Calculated properties

Crystal	Space group	Theory	Remark	Enthalpy of mixing ΔH_mix from the Imma end members YAlO3 and ScAlO3 [meV atom⁻¹]
YScAl2O6	Imm2	optB86b-vdW	doubtful: it includes the strain energy of another functional's geometry	9.442